DFT results

Task: estimate the r2SCAN meta-GGA result for a Si dangling bond (backed by two Si and one Ge, a centre of the Pb family) near the interface of SiO2 on Si0.5Ge0.5(001) strained to Si (0.9 Å into the Si0.5Ge0.5 from interface 1, total charge 0, reaction: Si• + HCl → Si-Cl + H) (remark: one path at one site in one model; the released atom ends up bonded, not free; the products have a lower arrangement; not checked against measurements).
Answer: energy of the final state with respect to the neutral dangling bond plus free HCl -0.03 eV